Calculated properties

Within r²SCAN, a Zn atom (bonded to 4 O; 3.77 Å from the defect) at interstitial H (charge -1; as H on metal; nearest metals Zn at 1.6 Å, Zn at 1.8 Å, Zn at 3.0 Å, Zn at 3.0 Å and Zn at 3.2 Å) in amorphous oxide of Ga and Zn in the atomic ratio 1:5 (remark: not checked against measurements; a learned potential made the glass; usually not the lowest form at this charge; without the cell's charged background, about 0.2 eV higher per unit of positive charge; with the core hole its sign may differ) is found to have a Zn 1s BE shift (initial state only) vs. mean Zn BE of the defect-free film of -0.26 eV and an initial-state Zn 1s core-level binding energy shift relative to the same atom in the defect-free structure of 0.16 eV.

Within r²SCAN, N-on-O substitutional defect near the amorphous Al2O3/amorphous InGaZnO4 heterointerface (2.7 Å into the amorphous InGaZnO4 from interface 2, at a site bonded to 1 Ga + 2 In + 1 Zn, Fermi level at the VBM of amorphous InGaZnO4, against N2 molecules and O2 molecules) (remark: one site in one model; the defect moves or rebonds away from this site; not converged with the cell's size; an unsure charge correction; not checked against measurements) is found to have an E_form(q = +5) of -1.09 eV and an E_form(q = +4) of -0.60 eV.

gaseous PFBr (name: bromofluorophosphorus) was studied in G0W0@ωB97X-D3(BJ)//ωB97X-D3(BJ) (remark: not checked against measurements), where its EB of occupied level 13 (numbered from the HOMO, degenerate levels grouped) equals 20.8 eV, its EB of occupied level 14 (numbered from the HOMO, degenerate levels grouped) equals 25.2 eV and its EB of occupied level 15 (numbered from the HOMO, degenerate levels grouped) equals 38.3 eV.

monoclinic (P21/c) HfO2 with Y on 6.25% of the cation sites and V on 6.25% of the cation sites (stress-free, one quasi-random Hf28Y2V2O64 cell) was studied in r2SCAN+rVV10 (remark: not checked against measurements), where its computed E_gap (counting any defect levels) equals 2.0 eV.

Within HSE, Ir on Hf's site in monoclinic HfO2 [P21/c] (charge -2, spin 1/2, about C1 symmetry, nucleus: Ir with 4 O at 1.93 to 2.08 Å and 1 Hf at 2.85 Å, part of the defect and with the most spin) (remark: transition-metal guests' couplings missed their lab check; this charge is never the stable one; much of the isotropic part may be the PAW potential's error; the PAW potential made test molecules' isotropic parts too large; the orbital term is left out, and may be large; the isotropic part lacks core polarization; in a test radical the isotropic part was over 25% off the all-electron value) is found to have a smallest-magnitude principal component of the Ir-193 HFC tensor of -14.3 MHz, a principal ¹⁹³Ir hyperfine coupling constant (second largest in magnitude) of -18.2 MHz and a ¹⁹³Ir A-tensor principal component of greatest magnitude of -83.9 MHz.

Within GGA-PBEsol, the step running along the [010] direction on the (100) facet of cobalt [Fm-3m, No. 225] (no reconstruction, monolayer-high, from the (401) vicinal surface with 6.9 Å wide terraces) (remark: the same calculation in r2SCAN+rVV10 missed its lab check) is found to have a step energy per repeat unit along the edge of 413 meV and a step energy per unit length of 119.4 meV/Å.

Within r2SCAN+rVV10, La–Sc co-doped polar o-phase ZrO2 (Pca2_1) with La on 3.12% and Sc on 3.12% of cation sites, compensated by vacancies on 1.56% of O sites (zero stress, one Zr30LaScO63 special quasirandom structure (SQS)) (remark: not checked against measurements) is found to have a VRH bulk modulus of 200 GPa and an isotropic aggregate shear modulus, (GV + GR)/2 of 102 GPa.

Within G0W0@ωB97X-D3(BJ)//ωB97X-D3(BJ), gaseous Mo(CO)4(N2) (name: tetracarbonyl(dinitrogen)molybdenum) (remark: not checked against measurements) is found to have an EB of occupied level 7 (numbered from the HOMO, degenerate levels grouped) of 15.8 eV, an EB of occupied level 8 (numbered from the HOMO, degenerate levels grouped) of 16.4 eV, an EB of occupied level 9 (numbered from the HOMO, degenerate levels grouped) of 17.0 eV, an EB of occupied level 10 (numbered from the HOMO, degenerate levels grouped) of 18.2 eV, an EB of occupied level 11 (numbered from the HOMO, degenerate levels grouped) of 18.7 eV and an EB of occupied level 12 (numbered from the HOMO, degenerate levels grouped) of 19.0 eV.